Computed values

crystal & system & theory & remark & lower limit of log10 r_uptake(Ru(0001)) − log10 r_uptake(SiO2) at 150 °C & lower limit of log10 r_uptake(Ru(0001)) − log10 r_uptake(SiO2) at 250 °C & lower limit of log10 r_uptake(Ru(0001)) − log10 r_uptake(SiO2) at 350 °C & upper limit of the log10 uptake-rate ratio Ru(0001)/SiO2 at 150 °C & upper limit of the log10 uptake-rate ratio Ru(0001)/SiO2 at 250 °C & upper limit of the log10 uptake-rate ratio Ru(0001)/SiO2 at 350 °C \\
\hline
clean Ru(0001) surface versus an a-SiO2 surface with 4.1 OH groups per nm² & initial uptake of RuO4 after the inhibitor N,N-dimethylaniline (100 Pa; a full layer wherever it stays), precursor at 10 Pa & transition-state theory on r2SCAN+rVV10 (no better than guessing on published processes) & this method missed its lab check on sticking probabilities; first steps on ideal surfaces, not a film's selectivity; one patch of a glass that a learned potential made; the limits are for a further step that takes 1 s or no time; the slab has a lower form; this approach missed its lab check on selectivity; uptake on Ru(0001) may be too high & 11.3 & 10.0 & 9.1 & 23.4 & 22.0 & 21.1 \\